First-principles data

| Formula | Space group | System | Functional | Remark | Cell volume per atom [A^3/atom] |
|---|---|---|---|---|---|
| monoclinic MnFe₆ | C2/m | - | r²SCAN | not the ground state; doubtful: it relaxed to a cell whose proportions differ from the given one's by over 8% | 12 |
| cubic Mg₆SnO₈ | Fm3̄m | under biaxial strain of +0.75% in the (001) plane | HSE | - | 10 |